DFT results

[HSE06] N_O near the SiO₂/GaN polar-face interfaces, depth 6.0 Å in a-SiO₂ from interface 2 with the N face (0001̄) of GaN, site with 2 Si neighbours (remark: one site in one model; includes a wider rearrangement of the stack; not converged with the cell's size; this method missed its lab check): spacing of the (q/q−1) and (q+1/q) charge transition levels, U_eff = ε(q/q−1) − ε(q+1/q), at q = +1 = -1.73 eV
[HSE06] a Ge vacancy near the interface of HfO2 on Ge(001), 1.8 Å into the Ge from interface 1, the upper (001) face of Ge against HfO2, at a site bonded to 4 Ge (remark: one site in one model; the defect moves or rebonds away from this site; includes a wider rearrangement of the stack; not converged with the cell's size; this method missed its lab check): spacing of the (q/q−1) and (q+1/q) charge transition levels, U_eff = ε(q/q−1) − ε(q+1/q), at q = +2 = 1.06 eV, spacing of the (q/q−1) and (q+1/q) charge transition levels, U_eff = ε(q/q−1) − ε(q+1/q), at q = +1 = 0.93 eV
[HISS] interstitial Ga near the a-Al₂O₃/a-InGaZn₄O₇ interface, 1.0 Å inward from interface 1 in amorphous InGaZn₄O₇, bonded to 5 O at q = +3 and to 3 O + 1 Zn at q = +1 (remark: one site in one model; includes a wider rearrangement of the stack; the defect moves or rebonds away from this site; the same calculation in HSE06 missed its lab check): spacing of the (q/q−1) and (q+1/q) charge transition levels, U_eff = ε(q/q−1) − ε(q+1/q), at q = +2 = -1.83 eV
[TASK] interstitial O near the a-HfO₂/a-In₂O₃ interface, 1.1 Å into the amorphous In2O3 from interface 2, bonded to 2 In + 1 O at charge +2, bonded to 1 Hf + 3 In at charge -2 (remark: one site in one model; includes a wider rearrangement of the stack; the defect moves or rebonds away from this site; not converged with the cell's size; its depth differs with its charge; the same calculation in HSE06 missed its lab check): spacing of the (q/q−1) and (q+1/q) charge transition levels, U_eff = ε(q/q−1) − ε(q+1/q), at q = +1 = -0.37 eV, spacing of the (q/q−1) and (q+1/q) charge transition levels, U_eff = ε(q/q−1) − ε(q+1/q), at q = 0 = 0.53 eV